Computed values

Ta3CoB4 (C2/m)
functional: r²SCAN
E_form: -0.7 eV per atom

Ni3SnTe4 (C2/m)
functional: r²SCAN+rVV10
E_form: -0.2 eV per atom

HfZr₃Pd (I4mm)
functional: r²SCAN
compression modulus: 107 GPa

NaCaBiO₄ (Pnma)
functional: HSE06
cell volume per atom: 14 Å^3/atom

AgCd2AlTe4 (I-42m)
functional: r²SCAN+rVV10
cell volume per atom: 32 Å^3/atom

V₃MoC₄ (P6₃/mmc)
functional: r²SCAN
remark: the magnetic order is undecided
magnetic moment per atom: 0.1 Bohr magnetons per atom

Li₆Ba₆In₆NHOF₃₆ (P1)
functional: r²SCAN
cell volume per atom: 14 Å^3/atom

NiCo₂SnO₆ (R3̄)
functional: r²SCAN+U+rVV10
magnetic moment per atom: 0.0 Bohr magnetons per atom